Calculated properties

Task: estimate the PBEsol on r2SCAN geometries result for interstitial Ge in amorphous WSi2 (initially placed in the largest voids and relaxed, averaged over sites) (remark: not checked against measurements; a learned potential made the glass).
Answer: insertion energy relative to bulk Ge 0.89 eV

Q: What does r2SCAN give for one Cl atom captured by the Ti monovacancy in Ti5Si3 [P63/mcm] (most stable inequivalent Ti site, 5 Ti neighbours around Cl, including the vacancy formation energy, Cl supplied by HCl with H2 as by-product, Ti removed to elemental Ti) (remark: not checked against measurements; a site further from the vacancy may bind it more)?
A: The solution energy E_sol excluding zero-point energy is 2.08 eV and the zero-point-corrected energy of solution ΔE_sol is 2.08 eV.

Q: What does RPBE on r2SCAN geometries give for interstitial Re in amorphous Ta75Si25 (initially placed in the largest voids and relaxed, averaged over sites) (remark: not checked against measurements; a learned potential made the glass)?
A: The insertion energy relative to bulk Re is 1.02 eV.

Q: What does DD-PBE0 on r2SCAN geometries give for interstitial Ir in amorphous LaAlO3 (in the 0 charge state, mean over the most stable site of each cell) (remark: not checked against measurements; a learned potential made the glass)?
A: The E_sol vs. isolated Ir atom is -2.97 eV.

Task: estimate the r2SCAN+rVV10 on rescaled r2SCAN geometries result for one S atom captured by the Si monovacancy in TiSi2 [Cmcm] (lowest in energy of the symmetry-distinct Si sites, S coordination: 8 Si + 4 Ti, incl. vacancy formation, reference states: gaseous S2 for S, pure element for the removed Si) (remark: not checked against measurements).
Answer: solution energy E_sol excluding zero-point energy 0.13 eV and energy of solution corrected for zero-point vibrations using r2SCAN frequencies 0.15 eV

Q: What does optB86b-vdW on r2SCAN geometries give for Au_Rh in RhSi [Pnma] (rich limits from the elemental reference phases or the onset of spontaneous vacancy formation, neglecting secondary compound phases) (remark: not checked against measurements)?
A: The Au impurity formation energy in the Rh-rich limit, referenced to bulk Au is 1.63 eV and the Au impurity formation energy in the Si-rich limit, referenced to bulk Au is 0.06 eV.

Q: What does optB86b-vdW on r2SCAN geometries give for W_Zr in ZrC [Fm-3m] (rich limits from the elemental reference phases or the onset of spontaneous vacancy formation, neglecting secondary compound phases) (remark: not checked against measurements)?
A: The W impurity formation energy in the Zr-rich limit, referenced to bulk W is 0.90 eV and the W impurity formation energy in the C-rich limit, referenced to bulk W is -0.29 eV.

Q: What does RPBE on r2SCAN geometries give for Os_N in TiAlN2 [I41/amd] (ordered alloy) (remark: not checked against measurements)?
A: The heat of solution of osmium (references: bulk Os, N2) is 8.98 eV.

Task: estimate the r2SCAN result for interstitial Zr in a-SiCN:H with 39 at.% H (in the 0 charge state, mean over the most stable site of each cell) (remark: not checked against measurements; the glass is a bond-switching model).
Answer: insertion energy relative to bulk Zr 0.08 eV and E_sol vs. isolated Zr atom -5.58 eV

Q: What does PBEsol on r2SCAN geometries give for interstitial Na in amorphous Ru50Ti50 (initially placed in the largest voids and relaxed, averaged over sites) (remark: not checked against measurements; a learned potential made the glass)?
A: The insertion energy relative to bulk Na is 2.67 eV and the dissolution energy at the saddle point of the lowest-barrier hop, relative to bulk Na is 3.43 eV.

Q: What does r2SCAN give for K on Ti's site in Ti2N [P42/mnm] (remark: not checked against measurements)?
A: The K impurity formation energy, referenced to bulk K and bulk Ti is 6.81 eV.

Q: What does optB86b-vdW on r2SCAN geometries give for Hf_i in WN [Pm-3m] (remark: not checked against measurements)?
A: The heat of solution of Hf from bulk hafnium is -1.53 eV.

Q: What does r2SCAN give for Na on Si's site in NiSi2 [Fm-3m] (rich limits set by the pure elements or spontaneous vacancies, ignoring other compounds) (remark: not checked against measurements)?
A: The Na impurity formation energy in the Ni-rich limit, referenced to bulk Na is 0.71 eV and the Na impurity formation energy in the Si-rich limit, referenced to bulk Na is 0.88 eV.

Task: estimate the r2SCAN result for Ti_Ir in IrO2 [P42/mnm] (rich limits from the elemental reference phases or the onset of spontaneous vacancy formation, neglecting secondary compound phases) (remark: not checked against measurements).
Answer: Ti impurity formation energy in the Ir-rich limit, referenced to bulk Ti -6.68 eV and Ti impurity formation energy in the O-rich limit, referenced to bulk Ti -9.54 eV

Task: estimate the optB86b-vdW on r2SCAN geometries result for Ca_Al in ScAl [Pm-3m] (remark: not checked against measurements).
Answer: Ca impurity formation energy, referenced to bulk Ca and bulk Al 2.03 eV

Task: estimate the PBEsol on rescaled r2SCAN geometries result for one F atom captured by the N monovacancy in Ti2AlN [P63/mmc] (F neighboring 6 Ti, incl. N vacancy formation, μ_F from HF with H2 as product, μ_N from pure N) (remark: not checked against measurements).
Answer: solution energy E_sol excluding zero-point energy 4.41 eV and energy of solution corrected for zero-point vibrations using r2SCAN frequencies 4.35 eV

Q: What does PBEsol on r2SCAN geometries give for interstitial Mg in amorphous TaB2 (initially placed in the largest voids and relaxed, averaged over sites) (remark: not checked against measurements; a learned potential made the glass)?
A: The insertion energy relative to bulk Mg is 1.15 eV.

Q: What does HSE06 on r2SCAN geometries give for interstitial Ta in amorphous Al2O3 (charge state +4, E_F at midgap, averaged over the lowest-energy site of each cell) (remark: not checked against measurements; a learned potential made the glass)?
A: The E_sol vs. isolated Ta atom is -7.01 eV.

Q: What does RPBE on r2SCAN geometries give for Au_Ir in IrSi [Pnma] (rich limits from the elemental reference phases or the onset of spontaneous vacancy formation, neglecting secondary compound phases) (remark: not checked against measurements)?
A: The Au impurity formation energy in the Ir-rich limit, referenced to bulk Au is 1.03 eV and the Au impurity formation energy in the Si-rich limit, referenced to bulk Au is -0.30 eV.

Q: What does RPBE on r2SCAN geometries give for Au_C in WC [P-6m2] (rich limits from the elemental reference phases or the onset of spontaneous vacancy formation, neglecting secondary compound phases) (remark: not checked against measurements)?
A: The Au impurity formation energy in the W-rich limit, referenced to bulk Au is 9.20 eV and the Au impurity formation energy in the C-rich limit, referenced to bulk Au is 9.61 eV.

Task: estimate the PBEsol on r2SCAN geometries result for Rh on Nb's site in NbB2 [P6/mmm] (remark: not checked against measurements).
Answer: Rh impurity formation energy, referenced to bulk Rh and bulk Nb 2.55 eV

Q: What does PBE0-D3(BJ) on r2SCAN+rVV10 geometries give for one Cl2 molecule in organosilicate glass (SiCOH) with one methyl group to each Si (modelled as Si22C22O33H66) (at one cell's lowest site, centred 2.36 Å from the nearest atom of the undisturbed glass, closest contact Cl to H 2.66 Å) (remark: not checked against measurements; the glass is a bond-switching model; for the intact gas, which may also react with the glass)?
A: The dissolution energy (referenced to the free gas, negative if favorable) is -0.41 eV.

Task: estimate the PBEsol on rescaled r2SCAN geometries result for Cl_i in PtAl2 [Fm-3m] (most stable site, Cl replaces Pt and kicks it off its lattice site, Cl bonded to 8 Al, displaced Pt off-lattice, Cl from HCl releasing H2) (remark: not checked against measurements; the lowest interstitial has a host atom off its site, which may take a high barrier to reach; in the undisturbed crystal it would dissolve less, bind to vacancies much more strongly and perhaps move faster).
Answer: solution energy E_sol excluding zero-point energy 1.21 eV and energy of solution corrected for zero-point vibrations using r2SCAN frequencies 1.19 eV

Task: estimate the r2SCAN result for Cl_i in Nb4N3 [I4/mmm] (Cl incorporated from HCl with loss of H2, at its preferred site coordinated to 6 Nb and 12 N) (remark: not checked against measurements).
Answer: solution energy E_sol excluding zero-point energy 3.47 eV and zero-point-corrected energy of solution ΔE_sol 3.48 eV